formula; space group; theory; remark; highest zone-center phonon [cm-1]
SrLuO4; #8; MACE-MPA-0 (machine-learned potential); without LO-TO splitting; 857